Calculated properties

orthorhombic WMoC [Pca21, No. 29], (011) surface plane
functional: r2SCAN
surface formation energy: 2.92 J/m2

cubic MnGa4 [Im-3m, No. 229]
functional: r2SCAN
bulk modulus: 89 GPa

A15 tantalum metal
functional: r2SCAN+rVV10
density: 16.38 g/cc
cohesive energy: 8.32 eV per atom
total density of states (TDOS) at EF: 0.489 per eV per atom
measured: Ta (Im-3m): cohesive energy 782 kJ/mol (atomisation enthalpy); Ta (bcc, Im-3m): density 16.66 g/cm³ (298 K)

hexagonal Cd3TeSeS [P63mc, No. 186]
functional: r2SCAN+rVV10
density: 5.46 g/cc
signed distance to the hull of all other phases (positive above): 34 meV/atom
cohesive energy: 2.67 eV per atom

monoclinic TiS3 (titanium trisulfide) [P21/m, No. 11]
functional: DD-RSH-CAM
calculated excess of the smallest direct bandgap over the fundamental bandgap at the DD-RSH-CAM level: 0.03 eV

monoclinic NbWB [C2/m, No. 12]
functional: r2SCAN
calculated Eg: 0.00 eV

MgNbIrZn [F-43m]
functional: r2SCAN
ΔHf: -0.38 eV per atom

hexagonal Ni5Ge2Bi [P63/mmc, No. 194]
functional: r2SCAN+rVV10
volume per atom: 13.3 Å3/atom

O3-lithium chromium oxide, point defect H_i
functional: r2SCAN+U
H binding energy (one added atom): -2.19 eV
volume change on inserting one H atom: 4.8 Å³
change in total cell magnetisation on addition of one hydrogen atom: 1 Bohr magnetons

Li2MgB4C4 [C2/m]
functional: r2SCAN+rVV10
modulus of elasticity in shear: 122 GPa
modulus of elasticity in tension: 293 GPa

CrSi11O25 [P2]
functional: r2SCAN
net magnetization: 0.00 μ_B/atom

cubic Cs2Pr6MgBr20 [Fm-3m, No. 225]
functional: r2SCAN+rVV10
volume per atom: 31.1 Å3/atom

rhombohedral Ni2O3 (dinickel trioxide) [R-3, No. 148]
functional: r2SCAN
volume per atom: 8.9 Å3/atom

monoclinic Co5Ge [C2/m, No. 12]
functional: r2SCAN
volume per atom: 11.1 Å3/atom

hexagonal TiNiSi [P-62m, No. 189]
functional: r2SCAN
remark: the magnetic order is undecided
net magnetization: 0.05 μ_B/atom

Sr2YNbO6 [P21/c]
functional: r2SCAN
density: 5.34 g/cc
signed distance to the hull of all other phases (positive above): -34 meV/atom
cohesive energy: 6.51 eV per atom

monoclinic Ag3Al2Si3BO12 [P21, No. 4]
functional: HSE06
ΔHf: -2.32 eV per atom

hexagonal Ba2MgH6 [P63mc, No. 186]
functional: r2SCAN+rVV10
ΔHf: -0.59 eV per atom

cubic Ba3AgN [Pm-3m, No. 221], (110) surface plane
functional: PBEsol
surface formation energy: 0.24 J/m2

tetragonal Na2FeAlO4 [I-4, No. 82]
functional: r2SCAN+U
ΔHf: -2.30 eV per atom

Bi(HSeO3)(SeO3) [Cc]
functional: r2SCAN+rVV10
modulus of elasticity in shear: 17 GPa
modulus of elasticity in tension: 43 GPa

tetragonal BaCa3Os6Si6 [P4mm, No. 99]
functional: r2SCAN
density: 8.25 g/cc
signed distance to the hull of all other phases (positive above): 16 meV/atom
cohesive energy: 5.85 eV per atom
total density of states (TDOS) at EF: 0.50 per eV per atom

monoclinic RbSiF5 [P21, No. 4]
functional: r2SCAN+rVV10
density: 3.57 g/cc
cohesive energy: 4.88 eV per atom

hexagonal HfAl4C4 [P63mc, No. 186], temperature: 300
functional: scattering in proportion to the density of states in r2SCAN with spin-orbit coupling
S (undoped, T = 300 K, τ⁻¹ ∝ DOS): -357 μV K⁻¹

monoclinic Si4B4O7N4H2 [Pm, No. 6]
functional: r2SCAN
density: 1.83 g/cc
signed distance to the hull of all other phases (positive above): 18 meV/atom
cohesive energy: 6.17 eV per atom

hcp Re [P63/mmc]
functional: r2SCAN
density: 21.04 g/cc
cohesive energy: 7.54 eV per atom
total density of states (TDOS) at EF: 0.713 per eV per atom
measured: density 21 g/cm³ (hcp, 293 K), cohesive energy 774 kJ/mol, or 8.02 eV per atom (sublimation enthalpy to atoms)

monoclinic TiV5C3 [C2/m, No. 12], (112) surface plane
functional: r2SCAN+rVV10
work function: 3.58 eV

orthorhombic Pd3Pb3Bi4 [Fmmm, No. 69]
functional: r2SCAN+rVV10
bulk modulus: 72 GPa

β-zinc oxalate, (210) surface plane
functional: r2SCAN
surface formation energy: 0.28 J/m2

trigonal Zr4Au2C3 [P-3m1, No. 164]
functional: r2SCAN
modulus of elasticity in shear: 102 GPa
modulus of elasticity in tension: 256 GPa

orthorhombic LaAl2As3 [Cmc21, No. 36]
functional: r2SCAN
modulus of elasticity in shear: 20 GPa
modulus of elasticity in tension: 55 GPa

Ag7Hg(AsO4)(SO4)Te2 [P21], neutral Ag vacancy
functional: r2SCAN
change in net magnetic moment per vacancy: 0.00 Bohr magnetons